Computed values

[DFT (LDA)] InNa2H5 (#123) (remark: without LO-TO splitting): top optical phonon = 1780 cm-1